DFT results

DFT (PBE) predicts that tetragonal Ga2 Hg1 Te4 [I-4, tetragonal] has a bulk modulus of 25 GPa.
PET-OMat-S (machine-learned potential) predicts that CoPt2Ni [P3m1] has a bulk modulus of 214 GPa.
PET-OMat-S (machine-learned potential) predicts that wurtzite GaN [P63mc] (at 10 GPa) has a bulk modulus of 210 GPa. In the lab, GaN (hexagonal, P63mc) at ambient pressure shows a bulk modulus of 188 GPa.
SevenNet-0 (machine-learned potential) predicts that triclinic Cd1 Mg1 O4 Zn2 [P1, triclinic] has a bulk modulus of 106 GPa.